Relaxed structures from a DFT study of Au on Si's site in SiC (F-43m)

They can include metastable forms and reference structures, such as a clean host or a free molecule. Learned potentials proposed many of the starting structures, and made any amorphous part.

A periodic cell (AuC108Si107, charge +2, net moment 1 μB), relaxed in HSE06:
216
Lattice="0 13.0701 0 -13.0701 0 0 0 0 13.0701" pbc="T T T"
Si -8.708 -0.001 -0.001
Si -4.366 0.001 0.001
Si -6.537 2.18 0
Si -2.216 2.223 0.039
Si -4.37 4.369 0.008
Si -0.002 4.37 0.002
Si -10.889 6.535 -0.001
Si -6.534 6.534 -0.001
Si -2.182 6.536 0
Si -8.7 8.7 0.002
Si -10.853 10.845 0.012
Si -6.536 10.89 -0.001
C -7.627 1.089 1.088
C -3.275 1.094 1.094
C -9.794 3.279 1.099
C -5.45 3.27 1.091
C -1.094 3.284 1.098
C -11.981 5.448 1.09
C -7.623 5.447 1.091
C -3.272 5.451 1.091
C -9.799 7.621 1.089
C -5.448 7.625 1.09
C -1.089 7.624 1.089
C -11.977 9.794 1.088
C -7.623 9.801 1.088
C -3.275 9.795 1.097
C -9.805 11.979 1.087
C -5.446 11.982 1.088
C -11.902 1.223 1.224
C -1.201 11.884 1.209
Si -6.537 0.001 2.18
Si -2.216 0.039 2.224
Si -8.704 2.181 2.181
Si -4.371 2.189 2.189
Si -0.033 2.233 2.234
Si -10.892 4.369 2.186
Si -6.536 4.36 2.182
Si -2.19 4.374 2.191
Si -8.71 6.535 2.181
Si -4.361 6.537 2.182
Si -0.001 6.536 2.182
Si -10.882 8.701 2.185
Si -6.536 8.712 2.18
Si -2.18 8.703 2.18
Si -13.031 10.851 2.219
Si -8.706 10.884 2.183
Si -4.366 10.893 2.181
Si -10.86 13.043 2.218
C -9.794 1.1 3.279
C -5.45 1.091 3.269
C -1.094 1.098 3.284
C -11.978 3.293 3.293
C -7.624 3.27 3.269
C -3.271 3.271 3.271
C -9.8 5.448 3.269
C -5.447 5.447 3.268
C -1.091 5.452 3.272
C -11.98 7.622 3.269
C -7.623 7.624 3.267
C -3.27 7.625 3.269
C -9.802 9.801 3.268
C -5.447 9.802 3.267
C -1.098 9.793 3.277
C -11.979 11.979 3.279
C -7.624 11.981 3.267
C -3.281 11.977 3.282
Si -4.37 0.008 4.369
Si -0.002 0.003 4.37
Si -10.892 2.186 4.369
Si -6.536 2.182 4.36
Si -2.19 2.191 4.374
Si -8.712 4.359 4.359
Si -4.362 4.362 4.361
Si -0.007 4.374 4.374
Si -10.888 6.535 4.36
Si -6.535 6.536 4.358
Si -2.183 6.537 4.36
Si -13.062 8.702 4.367
Si -8.709 8.71 4.359
Si -4.359 8.713 4.357
Si -10.881 10.882 4.37
Si -6.536 10.89 4.358
Si -2.182 10.892 4.367
Si -8.704 13.064 4.367
C -11.981 1.09 5.447
C -7.622 1.091 5.447
C -9.8 3.27 5.448
C -5.447 3.269 5.447
C -7.623 5.446 5.446
C -3.269 5.447 5.447
C -9.8 7.623 5.445
C -5.446 7.624 5.445
C -1.092 7.623 5.447
C -11.98 9.8 5.448
C -7.622 9.801 5.444
C -3.27 9.801 5.446
C -9.8 11.98 5.448
C -5.449 11.979 5.447
C -1.09 11.981 5.447
C -3.272 1.091 5.451
C -1.092 3.272 5.452
C -11.979 5.451 5.451
Si -10.888 0 6.535
Si -6.534 -0.001 6.534
Si -2.182 0 6.535
Si -8.71 2.181 6.535
Si -4.362 2.182 6.537
Si -0.001 2.182 6.536
Si -10.888 4.361 6.535
Si -6.535 4.358 6.536
Si -2.183 4.361 6.537
Si -8.71 6.534 6.534
Si -4.359 6.535 6.535
Si 0.001 6.534 6.534
Si -10.887 8.708 6.534
Si -6.535 8.711 6.534
Si -2.182 8.71 6.533
Si -8.708 10.887 6.534
Si -4.361 10.889 6.533
Si 0 10.888 6.535
C -9.799 1.089 7.621
C -5.448 1.091 7.624
C -1.09 1.089 7.624
C -11.98 3.269 7.622
C -7.623 3.267 7.624
C -3.27 3.269 7.625
C -9.8 5.445 7.623
C -5.446 5.445 7.624
C -1.092 5.447 7.623
C -11.978 7.617 7.617
C -7.622 7.622 7.622
C -3.269 7.623 7.623
C -9.798 9.798 7.618
C -5.446 9.801 7.622
C -1.09 9.798 7.619
C -11.979 11.979 7.622
C -7.619 11.978 7.619
C -3.27 11.979 7.621
Si -8.7 0.002 8.699
Si -10.881 2.185 8.7
Si -6.536 2.18 8.712
Si -2.18 2.18 8.703
Si -13.062 4.368 8.702
Si -8.709 4.359 8.71
Si -4.359 4.358 8.713
Si -10.887 6.534 8.707
Si -6.535 6.534 8.711
Si -2.182 6.534 8.71
Si -8.709 8.709 8.709
Si -4.36 8.709 8.709
Si -0.003 8.695 8.694
Si -10.887 10.882 8.699
Si -6.534 10.887 8.708
Si -2.187 10.88 8.698
Si -4.367 13.062 8.703
Si 0 13.068 8.701
C -11.977 1.088 9.793
C -7.623 1.088 9.801
C -3.275 1.097 9.794
C -9.802 3.268 9.801
C -5.447 3.267 9.802
C -1.098 3.277 9.793
C -11.98 5.448 9.8
C -7.622 5.444 9.801
C -3.27 5.446 9.801
C -9.798 7.619 9.798
C -5.445 7.622 9.801
C -1.09 7.619 9.798
C -11.974 9.773 9.773
C -7.62 9.798 9.798
C -3.269 9.8 9.8
C -9.783 11.969 9.781
C -5.448 11.98 9.801
C -1.089 11.972 9.791
Si -10.853 0.012 10.844
Si -0.017 10.836 10.835
Si -6.536 -0.001 10.889
Si -13.03 2.218 10.851
Si -8.706 2.184 10.884
Si -4.366 2.181 10.892
Si -10.881 4.37 10.882
Si -6.536 4.358 10.889
Si -2.182 4.367 10.892
Si -8.708 6.534 10.887
Si -4.361 6.533 10.889
Si 0 6.535 10.888
Si -10.887 8.699 10.882
Si -6.534 8.709 10.887
Si -2.187 8.699 10.88
Si -8.701 10.885 10.885
Si -4.369 10.882 10.881
Si -2.21 13.032 10.852
C -11.87 11.836 11.834
C -1.201 1.207 11.882
C -9.805 1.087 11.978
C -5.446 1.089 11.981
C -11.979 3.278 11.979
C -7.624 3.267 11.98
C -3.281 3.281 11.976
C -9.8 5.448 11.98
C -5.448 5.447 11.979
C -1.09 5.447 11.981
C -11.98 7.623 11.979
C -7.619 7.619 11.978
C -3.27 7.621 11.979
C -9.784 9.782 11.969
C -5.448 9.801 11.979
C -1.089 9.792 11.972
C -7.626 11.98 11.98
C -3.272 11.979 11.978
Si -10.86 2.217 13.043
Si -2.21 10.853 13.032
Si -8.704 4.367 13.064
Si -4.367 8.704 13.062
Si 0 8.701 13.067
Au -13.038 13.059 13.059

A periodic cell (AuC108Si107, charge +1, net moment 2 μB), relaxed in HSE06:
216
Lattice="0 13.0701 0 -13.0701 0 0 0 0 13.0701" pbc="T T T"
Si -4.362 0.002 0.002
Si -6.534 2.181 -0.001
Si -2.219 2.217 0.012
Si -4.371 4.371 0.002
Si -10.889 6.536 -0.001
Si -6.535 6.535 -0.001
Si -2.181 6.536 0
Si -13.068 8.708 0.002
Si -8.699 8.699 0.002
Si -10.853 10.851 0.012
Si -6.534 10.889 0
C -7.624 1.088 1.088
C -3.274 1.093 1.093
C -9.794 3.276 1.092
C -5.45 3.271 1.09
C -1.097 3.277 1.089
C -11.982 5.446 1.088
C -7.624 5.446 1.09
C -3.272 5.45 1.09
C -9.799 7.62 1.09
C -5.45 7.62 1.091
C -1.09 7.624 1.09
C -11.977 9.796 1.093
C -7.62 9.798 1.09
C -3.283 9.787 1.099
C -9.793 11.973 1.089
C -5.446 11.98 1.09
C -11.872 1.199 1.197
C -1.21 11.86 1.242
Si -6.534 0 2.18
Si -2.219 0.012 2.217
Si -8.707 2.178 2.177
Si -4.366 2.184 2.184
Si -0.039 2.209 2.208
Si -10.892 4.363 2.177
Si -6.537 4.358 2.18
Si -2.188 4.368 2.184
Si -8.712 6.533 2.18
Si -4.361 6.535 2.182
Si 0 6.536 2.18
Si -10.886 8.704 2.184
Si -6.535 8.709 2.182
Si -2.18 8.704 2.186
Si -13.058 10.851 2.217
Si -8.702 10.882 2.184
Si -4.366 10.89 2.186
Si -10.861 13.031 2.208
C -9.794 1.092 3.276
C -5.45 1.09 3.27
C -1.097 1.089 3.276
C -11.978 3.276 3.276
C -7.626 3.268 3.267
C -3.271 3.27 3.269
C -9.802 5.444 3.267
C -5.448 5.445 3.268
C -1.092 5.449 3.269
C -11.98 7.62 3.27
C -7.625 7.622 3.268
C -3.271 7.621 3.271
C -9.8 9.799 3.269
C -5.449 9.799 3.271
C -1.094 9.778 3.292
C -11.981 11.973 3.276
C -7.622 11.979 3.269
C -3.292 11.976 3.292
Si -4.371 0.002 4.371
Si -10.892 2.178 4.363
Si -6.537 2.18 4.358
Si -2.188 2.185 4.367
Si -8.713 4.357 4.356
Si -4.361 4.359 4.359
Si -0.007 4.366 4.365
Si -10.89 6.533 4.358
Si -6.536 6.534 4.358
Si -2.182 6.535 4.361
Si -13.068 8.699 4.371
Si -8.711 8.709 4.359
Si -4.359 8.711 4.36
Si -10.885 10.882 4.367
Si -6.535 10.888 4.361
Si -2.183 10.887 4.366
Si -8.704 13.063 4.365
Si -0.002 13.068 4.363
C -11.982 1.088 5.445
C -7.624 1.09 5.446
C -3.272 1.09 5.45
C -9.802 3.268 5.444
C -5.448 3.269 5.445
C -1.092 3.27 5.448
C -11.98 5.446 5.446
C -7.625 5.445 5.444
C -3.27 5.446 5.446
C -9.801 7.622 5.445
C -5.447 7.623 5.446
C -11.98 9.798 5.45
C -7.624 9.8 5.446
C -9.8 11.979 5.448
C -1.09 11.98 5.447
C -1.091 7.619 5.452
C -3.271 9.799 5.45
C -5.451 11.979 5.452
Si -10.889 0 6.535
Si -6.535 -0.001 6.534
Si -2.181 0.001 6.535
Si -8.712 2.18 6.533
Si -4.361 2.182 6.535
Si 0 2.181 6.535
Si -10.89 4.358 6.533
Si -6.536 4.358 6.534
Si -2.182 4.361 6.535
Si -8.712 6.534 6.534
Si -4.359 6.536 6.535
Si -0.001 6.535 6.534
Si -10.888 8.709 6.535
Si -6.534 8.711 6.535
Si -2.181 8.711 6.536
Si -8.709 10.888 6.535
Si -4.359 10.889 6.536
Si 0.001 10.889 6.536
C -9.799 1.09 7.62
C -5.45 1.091 7.62
C -1.09 1.09 7.624
C -11.98 3.271 7.62
C -7.625 3.269 7.621
C -3.271 3.271 7.621
C -9.801 5.445 7.621
C -5.447 5.447 7.622
C -1.091 5.452 7.618
C -11.979 7.62 7.62
C -7.623 7.623 7.622
C -3.269 7.624 7.624
C -9.799 9.799 7.621
C -5.446 9.801 7.624
C -1.089 9.801 7.623
C -11.98 11.98 7.624
C -7.618 11.979 7.618
C -3.269 11.981 7.623
Si -13.068 0.002 8.708
Si -8.699 0.002 8.698
Si -10.886 2.184 8.704
Si -6.535 2.182 8.709
Si -2.18 2.186 8.704
Si -13.068 4.371 8.698
Si -8.711 4.359 8.709
Si -4.359 4.36 8.711
Si -10.888 6.535 8.709
Si -6.534 6.536 8.711
Si -2.181 6.537 8.71
Si -8.71 8.711 8.711
Si -4.358 8.712 8.712
Si -0.001 8.704 8.703
Si -10.884 10.89 8.704
Si -6.533 10.889 8.71
Si -2.182 10.888 8.708
Si -4.366 13.069 8.703
C -11.977 1.093 9.795
C -7.62 1.09 9.798
C -3.282 1.1 9.787
C -9.8 3.27 9.799
C -5.449 3.272 9.798
C -1.093 3.293 9.778
C -7.624 5.446 9.799
C -11.98 5.45 9.798
C -3.271 5.45 9.799
C -9.798 7.621 9.798
C -5.446 7.624 9.8
C -1.089 7.624 9.801
C -11.97 9.787 9.787
C -7.62 9.799 9.799
C -3.267 9.803 9.802
C -9.777 11.977 9.778
C -5.446 11.981 9.801
C -1.088 11.982 9.802
Si -10.853 0.012 10.851
Si -6.534 0.001 10.889
Si -13.058 2.217 10.851
Si -8.702 2.185 10.881
Si -4.366 2.186 10.889
Si -10.885 4.368 10.881
Si -6.535 4.361 10.888
Si -2.183 4.366 10.886
Si -8.709 6.535 10.888
Si -4.359 6.537 10.889
Si 0.001 6.536 10.889
Si -10.884 8.704 10.889
Si -6.533 8.711 10.889
Si -2.182 8.708 10.888
Si -8.704 10.887 10.886
Si -4.362 10.888 10.888
Si -0.009 10.862 10.861
Si -2.208 13.061 10.862
C -1.21 1.243 11.86
C -11.827 11.86 11.86
C -9.793 1.09 11.972
C -5.446 1.09 11.98
C -11.98 3.277 11.972
C -7.621 3.27 11.978
C -3.292 3.293 11.976
C -9.8 5.449 11.978
C -1.09 5.447 11.979
C -5.451 5.452 11.979
C -11.98 7.624 11.98
C -7.618 7.619 11.979
C -3.269 7.624 11.98
C -9.777 9.778 11.976
C -5.446 9.801 11.98
C -1.088 9.802 11.982
C -7.623 11.98 11.979
C -3.268 11.982 11.982
Si -10.861 2.209 13.031
Si -8.704 4.366 13.062
Si -0.001 4.364 13.068
Si -4.366 8.704 13.068
Si -2.209 10.861 13.061
Si -8.706 13.069 13.068
Au -0.01 13.06 13.06

A periodic cell (AuC108Si107, charge -1, net moment 2 μB), relaxed in HSE06:
216
Lattice="0 13.0701 0 -13.0701 0 0 0 0 13.0701" pbc="T T T"
Si -4.356 0.003 0
Si -6.536 2.18 0
Si -8.705 4.365 -0.001
Si -4.375 4.375 -0.001
Si -0.003 4.356 0
Si -10.89 6.534 0
Si -6.535 6.535 0
Si -2.18 6.535 0
Si -13.067 8.714 0
Si -8.695 8.695 -0.001
Si -4.366 8.704 -0.001
Si -6.535 10.89 0
Si -8.714 13.067 0
C -7.624 1.089 1.09
C -3.28 1.099 1.09
C -9.782 3.288 1.09
C -5.453 3.274 1.092
C -1.099 3.28 1.09
C -11.981 5.446 1.09
C -7.62 5.45 1.091
C -3.274 5.452 1.092
C -9.796 7.617 1.092
C -5.451 7.619 1.091
C -1.09 7.623 1.09
C -11.971 9.789 1.09
C -7.618 9.796 1.092
C -3.288 9.782 1.09
C -9.79 11.971 1.09
C -5.447 11.98 1.09
C -11.849 1.22 1.219
C -1.221 11.849 1.219
Si -6.535 0 2.18
Si -2.197 0.008 2.185
Si -8.712 2.179 2.18
Si -4.362 2.181 2.179
Si -0.008 2.197 2.185
Si -10.891 4.358 2.18
Si -6.537 4.358 2.181
Si -2.181 4.362 2.179
Si -8.712 6.533 2.181
Si -4.359 6.537 2.181
Si 0 6.535 2.18
Si -10.889 8.708 2.179
Si -6.533 8.711 2.181
Si -2.179 8.712 2.18
Si -13.062 10.873 2.185
Si -8.708 10.888 2.179
Si -4.358 10.891 2.18
Si -10.873 13.062 2.185
C -9.783 1.087 3.286
C -5.45 1.092 3.272
C -1.092 1.092 3.267
C -11.983 3.287 3.285
C -7.624 3.27 3.271
C -3.271 3.271 3.269
C -9.8 5.446 3.271
C -5.447 5.447 3.27
C -1.092 5.45 3.272
C -11.978 7.62 3.272
C -7.623 7.623 3.27
C -3.27 7.624 3.271
C -9.799 9.799 3.269
C -5.446 9.8 3.271
C -1.088 9.783 3.286
C -11.978 11.977 3.267
C -7.62 11.978 3.272
C -3.287 11.982 3.285
Si 0 0 4.35
Si -8.705 -0.001 4.365
Si -4.365 0.001 4.365
Si -10.891 2.178 4.356
Si -6.537 2.179 4.359
Si -2.179 2.179 4.356
Si -8.714 4.356 4.358
Si -4.358 4.358 4.357
Si -0.001 4.364 4.365
Si -10.891 6.533 4.359
Si -6.535 6.535 4.358
Si -2.18 6.537 4.359
Si -8.712 8.712 4.357
Si -4.356 8.714 4.358
Si 0.001 8.705 4.365
Si -10.891 10.89 4.356
Si -6.533 10.89 4.359
Si -2.179 10.891 4.356
C -11.982 1.088 5.444
C -3.27 1.091 5.448
C -9.802 3.268 5.447
C -5.448 3.269 5.446
C -1.091 3.269 5.448
C -7.624 5.446 5.446
C -3.27 5.448 5.446
C -9.801 7.622 5.446
C -5.446 7.624 5.446
C -11.979 9.8 5.448
C -7.622 9.8 5.446
C -3.268 9.802 5.447
C -9.801 11.979 5.448
C -1.089 11.981 5.444
C -7.621 1.09 5.451
C -11.98 5.449 5.451
C -1.09 7.621 5.451
C -5.449 11.98 5.451
Si -10.893 -0.001 6.536
Si -6.535 0 6.533
Si -2.178 0.001 6.536
Si -8.715 2.178 6.536
Si -4.359 2.18 6.534
Si -0.001 2.177 6.536
Si -10.892 4.355 6.536
Si -6.536 4.357 6.535
Si -2.181 4.359 6.534
Si -8.713 6.534 6.535
Si -4.357 6.536 6.535
Si 0 6.535 6.533
Si -10.89 8.711 6.534
Si -6.534 8.713 6.535
Si -2.178 8.715 6.536
Si -8.711 10.889 6.534
Si -4.355 10.892 6.536
Si 0.001 10.893 6.536
C -9.803 1.089 7.624
C -5.453 1.091 7.616
C -1.09 1.089 7.626
C -11.981 3.267 7.624
C -7.626 3.268 7.622
C -3.272 3.272 7.619
C -9.802 5.444 7.622
C -5.448 5.447 7.622
C -1.091 5.453 7.616
C -11.979 7.617 7.616
C -7.623 7.623 7.622
C -3.269 7.626 7.622
C -9.798 9.798 7.619
C -5.444 9.801 7.622
C -1.09 9.802 7.624
C -11.981 11.98 7.626
C -7.617 11.979 7.616
C -3.268 11.98 7.624
Si -4.366 0.003 8.703
Si 0 0 8.724
Si -10.897 2.173 8.72
Si -6.536 2.18 8.71
Si -2.183 2.183 8.711
Si -8.715 4.355 8.713
Si -4.359 4.359 8.711
Si -0.004 4.366 8.703
Si -10.89 6.534 8.71
Si -6.535 6.535 8.712
Si -2.18 6.536 8.71
Si -13.067 8.704 8.703
Si -8.711 8.711 8.711
Si -4.355 8.715 8.713
Si -10.887 10.887 8.711
Si -6.534 10.89 8.71
Si -2.173 10.897 8.72
Si -8.704 13.067 8.703
C -11.983 1.087 9.812
C -7.622 1.09 9.798
C -3.295 1.094 9.777
C -9.803 3.267 9.802
C -5.452 3.272 9.797
C -1.094 3.295 9.777
C -11.98 5.448 9.798
C -7.625 5.445 9.798
C -3.273 5.452 9.797
C -9.798 7.618 9.797
C -5.446 7.624 9.798
C -1.09 7.622 9.798
C -11.976 9.775 9.777
C -7.618 9.797 9.797
C -3.268 9.802 9.802
C -9.776 11.976 9.777
C -5.448 11.98 9.798
C -1.087 11.983 9.812
Si -6.535 0 10.89
Si -2.197 0.021 10.885
Si -8.713 2.176 10.891
Si -4.361 2.188 10.89
Si -0.022 2.196 10.885
Si -10.894 4.357 10.891
Si -6.536 4.359 10.889
Si -2.188 4.36 10.89
Si -8.711 6.534 10.889
Si -4.36 6.536 10.889
Si 0 6.535 10.89
Si -10.882 8.709 10.89
Si -6.534 8.71 10.889
Si -2.176 8.713 10.891
Si -13.049 10.874 10.885
Si -8.71 10.882 10.89
Si -4.357 10.894 10.891
Si -10.874 13.049 10.885
C -1.257 1.257 11.866
C -11.813 11.813 11.867
C -9.796 1.088 11.978
C -5.448 1.091 11.979
C -11.982 3.274 11.978
C -7.623 3.27 11.978
C -3.31 3.309 11.983
C -9.8 5.447 11.978
C -1.092 5.447 11.979
C -5.457 5.457 11.979
C -11.979 7.622 11.979
C -7.613 7.613 11.979
C -3.27 7.622 11.978
C -9.761 9.761 11.983
C -5.448 9.8 11.978
C -1.088 9.796 11.978
C -7.623 11.978 11.979
C -3.274 11.982 11.978
Au -0.001 0 13.008
Si -10.874 2.196 13.064
Si -2.212 2.212 13.061
Si -10.858 10.858 13.062
Si -2.197 10.873 13.064

A periodic cell (AuC108Si107, charge -2, net moment 1 μB), relaxed in HSE06:
216
Lattice="0 13.0701 0 -13.0701 0 0 0 0 13.0701" pbc="T T T"
Si -4.348 0.002 0.002
Si -6.535 2.178 -0.001
Si -8.707 4.363 -0.001
Si -10.892 6.535 -0.001
Si -6.536 6.534 0
Si -2.179 6.535 0
Si -13.068 8.721 0.002
Si -4.365 8.705 0.004
Si -6.535 10.891 0
Si -2.181 10.888 0.027
C -7.625 1.088 1.089
C -3.275 1.092 1.092
C -9.785 3.285 1.085
C -5.451 3.271 1.092
C -1.097 3.275 1.089
C -11.981 5.445 1.089
C -7.621 5.449 1.09
C -3.273 5.45 1.091
C -9.799 7.619 1.092
C -5.454 7.616 1.091
C -1.091 7.623 1.09
C -11.978 9.795 1.093
C -7.62 9.797 1.091
C -3.294 9.776 1.093
C -9.796 11.973 1.089
C -5.446 11.979 1.09
C -11.846 1.225 1.226
C -1.233 11.836 1.261
Si -6.535 -0.001 2.178
Si -8.717 2.177 2.177
Si -4.355 2.174 2.174
Si -0.01 2.183 2.183
Si -10.893 4.353 2.177
Si -6.537 4.356 2.179
Si -2.179 4.356 2.175
Si -8.714 6.533 2.179
Si -4.359 6.535 2.18
Si -0.001 6.535 2.178
Si -10.896 8.714 2.174
Si -6.535 8.711 2.18
Si -2.179 8.714 2.185
Si -8.714 10.891 2.175
Si -4.355 10.891 2.185
Si -0.018 10.88 2.186
Si -10.888 13.06 2.183
Si -2.189 13.052 2.186
C -9.784 1.085 3.286
C -5.451 1.091 3.272
C -1.097 1.089 3.275
C -11.985 3.286 3.286
C -7.625 3.269 3.269
C -3.27 3.269 3.269
C -9.801 5.445 3.269
C -5.448 5.445 3.269
C -1.093 5.448 3.271
C -11.979 7.619 3.272
C -7.625 7.622 3.269
C -3.273 7.62 3.273
C -9.801 9.799 3.269
C -5.45 9.798 3.273
C -1.087 9.768 3.302
C -11.981 11.973 3.275
C -7.622 11.977 3.271
C -3.302 11.983 3.302
Si -0.002 13.068 4.35
Si -8.707 -0.001 4.363
Si -10.893 2.177 4.353
Si -6.537 2.178 4.356
Si -2.179 2.175 4.356
Si -8.715 4.355 4.355
Si -4.357 4.355 4.356
Si -0.001 4.363 4.363
Si -10.892 6.533 4.356
Si -6.536 6.534 4.357
Si -2.18 6.535 4.359
Si -8.715 8.712 4.356
Si -4.357 8.713 4.358
Si -0.003 8.7 4.369
Si -10.895 10.891 4.356
Si -6.535 10.89 4.359
Si -2.182 10.888 4.354
Si -4.37 13.067 4.369
C -11.981 1.089 5.445
C -7.62 1.09 5.45
C -9.801 3.269 5.445
C -5.448 3.269 5.445
C -1.093 3.27 5.449
C -11.98 5.449 5.45
C -7.625 5.445 5.445
C -3.271 5.446 5.446
C -9.801 7.622 5.445
C -5.448 7.622 5.447
C -7.624 9.799 5.446
C -9.8 11.977 5.449
C -1.091 11.979 5.447
C -3.273 1.091 5.45
C -1.091 7.615 5.456
C -11.979 9.797 5.45
C -3.272 9.798 5.451
C -5.455 11.979 5.456
Si -10.892 -0.001 6.535
Si -6.536 -0.001 6.534
Si -2.179 0 6.536
Si -8.714 2.178 6.533
Si -4.359 2.18 6.535
Si -0.001 2.178 6.535
Si -10.892 4.356 6.533
Si -6.536 4.356 6.534
Si -2.18 4.359 6.535
Si -8.713 6.534 6.534
Si -4.357 6.535 6.536
Si 0 6.534 6.534
Si -10.89 8.711 6.535
Si -6.535 8.713 6.536
Si -2.179 8.713 6.536
Si -8.711 10.89 6.535
Si -4.357 10.891 6.536
Si 0 10.891 6.536
C -9.799 1.091 7.619
C -5.454 1.091 7.616
C -1.091 1.09 7.624
C -11.979 3.271 7.619
C -7.625 3.269 7.622
C -3.273 3.272 7.62
C -9.801 5.445 7.622
C -5.448 5.447 7.623
C -1.091 5.455 7.615
C -11.979 7.616 7.616
C -7.623 7.622 7.623
C -3.27 7.624 7.625
C -9.798 9.797 7.62
C -5.445 9.8 7.625
C -1.091 9.8 7.623
C -11.98 11.979 7.624
C -7.614 11.979 7.615
C -3.27 11.979 7.623
Si -13.068 0.001 8.722
Si -4.365 0.004 8.705
Si -10.896 2.174 8.715
Si -6.535 2.18 8.712
Si -2.179 2.185 8.715
Si -8.715 4.355 8.713
Si -4.357 4.358 8.713
Si -0.003 4.369 8.701
Si -10.89 6.535 8.711
Si -6.535 6.535 8.713
Si -2.179 6.536 8.713
Si -13.066 8.705 8.705
Si -8.712 8.713 8.713
Si -4.354 8.716 8.716
Si -10.885 10.89 8.715
Si -6.534 10.891 8.713
Si -2.172 10.898 8.721
Si -8.701 13.067 8.701
C -11.978 1.092 9.795
C -7.62 1.091 9.797
C -3.294 1.092 9.776
C -9.801 3.269 9.8
C -5.45 3.272 9.798
C -1.087 3.301 9.768
C -11.979 5.45 9.797
C -7.624 5.446 9.799
C -3.272 5.451 9.799
C -9.798 7.62 9.798
C -5.445 7.624 9.8
C -1.091 7.623 9.8
C -11.978 9.775 9.775
C -7.619 9.798 9.799
C -3.267 9.803 9.803
C -9.769 11.983 9.768
C -5.447 11.979 9.8
C -1.087 11.983 9.804
Si -6.535 0 10.892
Si -2.181 0.026 10.889
Si -8.714 2.174 10.891
Si -4.355 2.184 10.891
Si -0.018 2.186 10.881
Si -10.895 4.356 10.891
Si -6.535 4.359 10.89
Si -2.182 4.354 10.888
Si -8.711 6.535 10.89
Si -4.357 6.536 10.891
Si 0 6.535 10.892
Si -10.885 8.714 10.891
Si -6.534 8.713 10.891
Si -2.172 8.72 10.898
Si -13.044 10.888 10.888
Si -8.716 10.888 10.888
Si -4.349 10.898 10.898
Si -10.885 13.052 10.881
C -1.233 1.26 11.836
C -11.811 11.835 11.836
C -9.796 1.088 11.973
C -5.446 1.09 11.98
C -11.981 3.275 11.973
C -7.622 3.27 11.978
C -3.302 3.301 11.984
C -9.8 5.448 11.978
C -1.091 5.446 11.979
C -5.455 5.455 11.979
C -11.98 7.623 11.98
C -7.614 7.615 11.979
C -3.27 7.623 11.98
C -9.769 9.768 11.984
C -5.447 9.8 11.98
C -1.087 9.804 11.983
C -7.624 11.979 11.979
C -3.266 11.983 11.983
Si -10.888 2.183 13.061
Si -2.189 2.186 13.053
Si -0.002 4.35 13.068
Si -4.37 4.368 13.067
Si -8.701 8.7 13.067
Si -10.885 10.881 13.052
Si -8.721 13.068 13.068
Au -0.013 13.057 13.057
